Compound	Space group	Theory	Mean atomic volume [A^3/atom]
nickel germanate	No. 227	WC	10
CoAl₂	No. 225	HSE06	15